Simulation summary

Task: estimate the rVV10 result for Si2Te2I [P-1].
Answer: average volume per atom 35.7 Å^3/atom